HSE06 ΔSCF on r²SCAN geometries predicts that an O atom (neighbours Ga at 1.80 Å (which has 4 O), Ga at 1.81 Å (4 O), Zn at 1.94 Å (4 O); 2.79 Å from the defect) at an O vacancy (charge +2; the missing O was bonded to 2 Ga and 1 Zn; nearest metals Zn at 2.2 Å, Ga at 2.7 Å, Ga at 3.3 Å, Ga at 3.5 Å and Zn at 3.5 Å) in amorphous Ga-Zn oxide (Ga:Zn = 2:1) (remark: not checked against measurements; a learned potential made the glass; without the cell's charged background, about 0.2 eV higher per unit of positive charge) has a XPS chemical shift ΔEb of the O 1s level relative to its mean in the defect-free film of 0.40 eV.

rev-vdW-DF2 predicts that the reaction Ru(Me-amd)2(CO)2* → Ru(Me-amd)2(CO)* + CO* on Al-terminated RuAl(100) precovered with 22.3 Ru per nm² (1.61 nm² cell, Me-amd: N,N'-dimethylacetamidinate) (remark: the program warned about an electronic state; the search may have missed a lower arrangement of the layer) has a length of the breaking Ru-C bond in the transition state of 2.45 angstrom, a rigid-slab imaginary frequency at the first-order saddle point, given as a positive number of 171 cm-1, a net adsorbate charge at the transition state from Bader analysis of -1.07 e and a zero-point energy correction to the forward activation energy of 0.00 eV.

DFT-r2SCAN gives Sc on the Mg site in periclase (magnesia) (net magnetization 0 μB (q = +1), 1 μB (q = 0)) (remark: such energies were too low in their lab check) a vertical photoionization energy for electron emission from charge state 0 of 1.40 eV and a vertical emission energy for radiative capture of a hole by the defect in charge state 0 of 4.30 eV.

DD-r²SCAN gives P on the O site in B4 zinc(II) oxide (net magnetization 0 μB (q = +1), 1 μB (q = 0)) (remark: one charge is never the lowest (negative U)) a ΔQ (+1/0) of 8.69 amu^½ Å and a largest shift in atomic position between the relaxed +1 and 0 charge states of 0.97 angstrom.

optB86b-vdW on r²SCAN geometries predicts that solute Hf atoms in trimolybdenum silicide (space group Pm3̄n) (element-rich limits at μi = μi(pure element) or where a vacancy formation energy reaches zero, other compounds neglected) (remark: the same calculation in r2SCAN missed its lab check) has an equilibrium activation energy for diffusion by the Mo vacancy mechanism, relative to its most stable site (Mo-rich limit) of 5.13 eV and a Q (V_Mo mechanism, equilibrium, Si-rich, from the most stable site) of 4.72 eV.

DFT-r2SCAN predicts that an O atom (bonded to 3 In and 1 Zn; 3.20 Å from the defect) at an O vacancy with one H 3.1 Å away (charge -1; as H on metal; the missing O was bonded to 3 In; the metals nearest to the vacant site are In at 1.5 Å, In at 2.1 Å, In at 2.4 Å, Zn at 2.4 Å and In at 3.6 Å) in amorphous In-Zn-O with In:Zn = 2:1 (remark: not checked against measurements; a learned potential made the glass; it may ionize in a larger cell; metals trap two of the electrons, and in HSE06 such forms are almost never as stable as charge +1; includes a lasting rearrangement of the glass; without the cell's charged background, about 0.2 eV higher per unit of positive charge; with the core hole its sign may differ) has an initial-state O 1s core-level binding energy shift relative to the O average in the defect-free film of -0.01 eV and an initial-state oxygen 1s core-electron binding energy minus that of the same atom without the defect of 0.20 eV.

DFT-HSE06 predicts that a complex of N on the O site and N on the O site in indium gallium zinc oxide (space group P2/m) (Ga and Zn ordered in rows, charge -1, spin 1/2, on the O site with 2 Ga and 2 Zn at a mean 2.03 Å and the O site with 2 Ga and 2 Zn at a mean 2.03 Å, about C1 symmetry, nucleus: O with 1 Ga at 1.84 Å and 2 Zn at 1.92 to 2.02 Å, 2.83 Å from the atom with the most spin) (remark: the sign means little, as η is near 1) has an e²qQ/h for ¹⁷O of 3.76 MHz and a η_EFG of 0.91.

DFT-r2SCAN predicts that the Ta_Mo + O_i defect complex in molybdenum (space group Im3̄m) (108-site supercell, pair distance 3.76 Å, no shared host neighbors, O coordinated to 4 Mo) has a relaxation volume change ΔV_rel on pairing of 0.3 Å^3, a max. displacement of a matrix atom of 0.34 angstrom, a Bader charge on Ta of 0.61 e, a shortest Ta-Mo interatomic distance of 2.75 angstrom, an off-centre shift of tantalum relative to its lattice site of 0.01 angstrom and a Bader charge on O of -1.26 e.

DD-PBE0 on HSE06 geometries gives a complex of Y on the Al site and B on the Al site in 2H-aluminium nitride (charge +1, spin 1/2, about Cs symmetry, nucleus: Al with 4 N at 1.87 to 1.94 Å, 1.94 Å from the atom with the most spin) (remark: the isotropic part lacks core polarization) a ²⁷Al Fermi contact coupling A_iso of -22.7 MHz and a ²⁷Al dipolar hyperfine coupling b (A∥ = a_iso + 2b) of 0.90 MHz.

rev-vdW-DF2 gives the band of the rock of CH3 bonded to C (mixed with the twist of CH2 bonded to C and Zn; the higher in wavenumber of 2 such; one mode per cell) at the reacting site after the step O-SiMe3* + ZnEt2 → O-ZnEt* + SiMe3Et (earlier: SiMe3(NMe2) binds at O-H and loses NMe2 as HNMe2) on hydroxylated α-Al2O3(0001), with 15.3 bridging OH per nm² (1.4 nm² cell) (remark: such values missed their lab check in r2SCAN+rVV10; the product may have lower forms) a harmonic frequency ω of 1217 cm-1.

ωB97M-V/SMD//B3LYP-D4 gives Si–H bond scission by HF(aq) in the Si(SiH₃)₃–H cluster model of Si (no added explicit waters, c(etchant) = 1 mol dm⁻³, adduct-free direct pathway) (remark: this method missed its lab check; the change with temperature is unreliable) a ΔG‡ at 80 °C (maximum rise in G from the reactants or any prior minimum) of 181.6 kJ/mol and a log10 of the per-bond transition state theory rate in s⁻¹ at 80 °C in 1 M etchant of -14.0.

DD-r²SCAN predicts that Hg on Ge's site in rutile GeO2 (space group P42/mnm) (in its lowest form at each charge) (remark: not checked against measurements) has a (-1/-2) defect level above the top of the valence band of 3.08 eV, a rate of change with pressure of ET − EV for the (-1/-2) level of 18 meV/GPa and a ∂(E_CBM − ε(-1/-2))/∂P of 34 meV/GPa.

r²SCAN ΔSCF on HSE06 geometries gives an O atom (bonded to 3 Hf at 2.05 to 2.14 Å; 3.0 Å from the defect's centre; 1.5 Å into the amorphous HfO2 from the interface at the N face (000-1) of GaN) at an N dangling bond (backed by three Ga) (charge -1; 1.1 Å into the GaN from the interface at the N face (000-1) of GaN) in a stack of HfO₂ film on the GaN(0001) substrate (remark: atoms' shifts narrowly missed their lab check; one small model of the interface) an O 1s BE shift vs. the same atom without the defect of -0.16 eV.

DD-PBE0 on HSE06 geometries predicts that a complex of Al on the Si site and Al on the Si site in sinoite (disilicon dinitride oxide) (charge -1, spin 1/2, about C1 symmetry, nucleus: Al with 1 O at 1.70 Å and 3 N at 1.81 to 1.87 Å, part of the defect, 1.87 Å from the atom with the most spin) has a ²⁷Al nuclear quadrupole coupling constant (NQCC) of 6.82 MHz and a spin density integrated over the atom's Voronoi cell of -0.001 electrons.

HISS predicts that a regular Hf-O bond near the interface of orthorhombic Hf₀.₅Zr₀.₅O₂(100) on amorphous SiO₂ (0.2 Å into the orthorhombic Hf0.5Zr0.5O2 from interface 1, total charge 0, reaction: among the atoms of Hf-O + HF, a step that breaks Zr-O, Hf-O, Hf-O, Hf-O, Si-O and F-H and forms Zr-O, Hf-O, Hf-O, Si-F and O-H) (remark: one path at one site in one model; a more direct path may be much lower; an end point may not be fully relaxed; not checked against measurements) has a saddle-point energy relative to the neutral site and HF at infinite separation of 1.28 eV.

RPBE gives Mn cluster with 3 atoms on Rh(111) (lowest-energy isomer identified, without surface reaction) (remark: the same calculation in r2SCAN+rVV10 missed its lab check) a per-atom dissociation energy of the supported cluster into isolated adatoms of 0.14 eV, a dissociation energy for loss of one atom as an isolated adatom of 0.31 eV and a cohesive energy per atom of the adsorbed cluster, including its bonding to the surface, vs. free atoms (positive = bound) of 3.20 eV.

G0W0@ωB97X-D3(BJ)//ωB97X-D3(BJ) gives gaseous HfFCl2 (name: dichlorofluorohafnium) (remark: not checked against measurements) an ionisation energy of occupied level 7, counted from the highest, degenerate levels grouped of 16.1 eV, an ionisation energy of occupied level 8, counted from the highest, degenerate levels grouped of 24.9 eV and an ionisation energy of occupied level 9, counted from the highest, degenerate levels grouped of 35.8 eV.

PBEsol on r²SCAN geometries gives Ir diffusing by the vacancy mechanism in vanadium mononitride (space group P6̄m2) (occupying the V lattice site, associated with a missing V atom) (remark: not checked against measurements; activation energies built on it missed their lab check) an energy barrier for migration parallel to [001] of 3.18 eV, an upper bound on the migration barrier for three-dimensional diffusion of 3.43 eV and an E_saddle,max (solute hops) − E_min (solute–vacancy pair) of 0.90 eV.

r²SCAN+rVV10 predicts that the reaction O-SiCl3* + OH → O-SiCl2(OH)* + Cl (ligand's substitution by a radical; following O-H* + SiCl4 → O-SiCl3* + HCl; the grafted Si is bonded to one O of the surface) on α-cristobalite SiO₂(101) with a single-silanol surface concentration of 4.9 × 10¹⁴ cm⁻² (slab area 1.63 nm² per cell) has an E_HOMO (slab, vs. vacuum, after reaction, any gas product removed) of -8.18 eV, a slab LUMO energy relative to vacuum after the reaction step (any gaseous product removed) of -1.62 eV and a difference in surface-normal dipole per cell, reacted surface without any gaseous product minus the step's starting surface (positive towards the vacuum) of 0.01 e Å.

r²SCAN+rVV10 predicts that 4-layer GaS with stacking sequence AbbA-BccB-CaaC-BccB (stacking written from the bottom layer up, anion sites capitalized) (remark: not checked against measurements) has a vacuum-aligned VBM (upper-side vacuum as zero, at 0.07 of the Γ-to-K path) of -5.963 eV, a VBM weight on layer 1 from the bottom of 13 %, a VBM weight on layer 2 from the bottom of 36 %, a VBM weight on layer 3 from the bottom of 37 %, a VBM weight on layer 4 from the bottom of 14 % and an E_CBM(M) − E_vac (top side) of -3.879 eV.

ωB97M-V/SMD//B3LYP-D4 with no outer waters predicts that the aqueous conversion of [As(H2PO4)2(OH)4]⁻ (octahedral, singlet, ligand bound by 2 phosphoryl O, protonated at phosphoryl O ×4) to [AsO(HPO4)(H2PO4)(OH)]⁻ (tetrahedral, singlet, ligand bound by 2 phosphoryl O, protonated at phosphoryl O ×3) (balanced by liquid water; ligand, in any protonation state: phosphate) (remark: not checked against measurements) has a standard Gibbs free energy change at 25 °C of 3.1 kJ/mol.

RPBE//r²SCAN+rVV10 predicts that the etch reaction YF3(s) + 3 HCOOH(g) → Y(HCOO)3(g) + 3 HF(g) of bulk crystalline YF₃ (space group Pnma) (remark: only r2SCAN+rVV10 has a lab check's verdict) has an overall energy of reaction per atom etched of 2.55 eV.

transition-state theory on rev-vdW-DF2//r²SCAN+rVV10 predicts that the etch step *OH + *OH → *O + H2O(g) (H2O forming from OH and a neighbouring OH; once the site has reacted with 2 HBr) on bare NiO(100) (1.38 nm² cell) (remark: not checked against measurements; no Hubbard U; the initial surface may have a lower form) has a log10(k/s⁻¹) for barrier crossing at 25 °C of -0.5, a log10(k/s⁻¹) for barrier crossing at 250 °C of 5.4 and a log10(k/s⁻¹) for barrier crossing at 600 °C of 8.5.

optB86b-vdW on r²SCAN geometries predicts that Ir on Ti's site in TiSi (space group Pnma) (rich limits set by the pure elements or spontaneous vacancies, ignoring other compounds) (remark: not checked against measurements) has an Ir impurity formation energy in the Ti-rich limit, referenced to bulk Ir of 1.80 eV and an Ir impurity formation energy in the Si-rich limit, referenced to bulk Ir of 0.25 eV.

PBEsol ΔSCF on r²SCAN+rVV10 geometries gives a C atom (bonded to 2 H, O and C) of intact adsorbed EtOH on fluorinated monoclinic HfO2(001), with 7.6 bridging F per nm² (coverage 0.95 per nm²) (remark: its lab check passed, but had no case like this; one of several forms of this termination; the surface is metastable, as it has a lower form) a C 1s core-level binding energy (CLBE, from the surface's pre-adsorption vacuum level, aligned to one measured peak) of 292.31 eV.

DFT-r2SCAN predicts that an In atom (bonded to 6 O; 3.68 Å from the defect) at an O vacancy holding one H (charge +1; as H on metal; the missing O was bonded to 3 Ga; nearest metals Ga at 2.0 Å, Ga at 2.1 Å, Ga at 2.2 Å, In at 3.5 Å and In at 3.7 Å) in amorphous In-Ga-O with In:Ga = 1:5 (remark: such values missed their lab check, which had only other elements; a learned potential made the glass) has a ¹¹⁵In quadrupole coupling C_Q (eQV_zz/h) of -219 MHz and a quadrupolar asymmetry of 0.78.

r²SCAN+rVV10 gives the reaction N2H4 → NHNH2* + H* (dissociative adsorption) on uncovered rutile TiO₂(110) (periodic surface cell, 1.15 nm²) (remark: sensitive to the slab's thickness) a transition-state interatomic distance of the H–O bond made in the reaction of 1.13 angstrom, a transition-state interatomic distance of the N–Ti bond made in the reaction of 2.12 angstrom, a R(H-N) in the transition-state geometry, bond broken of 1.43 angstrom and a lower bound on the TS imaginary frequency of 570 cm-1.

DD-PBE0 + transition-state theory with r²SCAN prefactors predicts that an O vacancy in amorphous In-Hf oxide (In:Hf = 5:1) (mean over sites) (remark: a learned potential made the glass; not checked against measurements; only 8 of 24 sites gave a value; in r2SCAN it would probably ionise first at most sites; a larger cell would probably lower r2SCAN's barrier at most sites) has a log10 of the vacancy jump rate in Hz at 100 °C, lowest-barrier jump, charge state 0 of -7.3, a log10 of the vacancy jump rate in Hz at 250 °C, lowest-barrier jump, charge state 0 of -1.3 and a log10 of the vacancy jump rate in Hz at 400 °C, lowest-barrier jump, charge state 0 of 2.0.

DFT-r2SCAN predicts that bromine trapped by the silicon vacancy in vanadium disilicide (space group P6₂22) (5 V and 9 Si around the bromine atom) (remark: not checked against measurements; the lowest interstitial has a host atom off its site, which may take a high barrier to reach; in the undisturbed crystal it would dissolve less, bind to vacancies much more strongly and perhaps move faster) has a binding energy of interstitial bromine to the vacancy excluding ZPE (positive for attraction) of 6.72 eV and an interstitial Br–vacancy binding energy including zero-point energy (positive = attractive) of 6.72 eV.

PBE0-D3(BJ)//ωB97X-D3(BJ) predicts that the protonolysis reaction SnHCl(g) + H₂(g) → SnH₂(g) + HCl(g) has a ΔH of reaction at 298 K of 123.3 kJ/mol.

harmonic transition-state theory on optB88-vdW//rev-vdW-DF2 gives the reaction Pt(CH3)3(Cp)* → Pt(CH2)(CH3)2(Cp)* + H* on Si-terminated PtSi(011) (axes b < a < c) precovered with 2.5 H per nm² (cell cross-section 1.58 nm^2) (remark: the same calculation in rev-vdW-DF2 missed its lab check on clean surfaces' barriers; any barrier to entering the layer is left out; may be too fast, as any rise to the separated fragments isn't counted) a log10(reaction probability per collision from the gas) at 300 °C, site blocking by the layer ignored of -6.9.

harmonic transition-state theory on r²SCAN+rVV10//rev-vdW-DF2 predicts that decomposition of adsorbed CH₃OH to adsorbed CH₃ and adsorbed OH on Ir(111) with 7.8 preadsorbed Cl atoms per nm² (cell cross-section 1.03 nm^2) (remark: the same calculation in rev-vdW-DF2 missed its lab check on clean surfaces' barriers; the layer rearranges into a higher form than its reference, and a lower one may exist; the search may have missed a lower arrangement of the layer; a lower path, on which other bonds change too, may exist) has a 200 °C forward rate constant, log10(k/s⁻¹) of -16.7, a 300 °C forward rate constant, log10(k/s⁻¹) of -11.5, a 400 °C forward rate constant, log10(k/s⁻¹) of -7.8 and a log10 of the backward rate constant in site⁻¹ s⁻¹ at 300 °C and unit coverages of -6.2.